First-principles data

At the r²SCAN level, In₂NiPd₃Y₂ [P-4m2, #115] shows an energy of formation of -0.73 eV per atom.

According to GGA-PBE, Au₂EuLi₂ [P-3m1, #164] has an energy of formation of -0.49 eV per atom.

At the r²SCAN level, H₆IrLa [R-3m, #166] shows an energy of formation of -0.61 eV per atom.

According to r2SCANh, Na₄Se₄Si [P-43n, #218] has an energy of formation of -1.17 eV per atom.